* tetragonal HfScTi2P2 in P4mm, No. 99: MACE-MPA-0 (machine-learned potential) mean atomic volume 16.2 Å³ per atom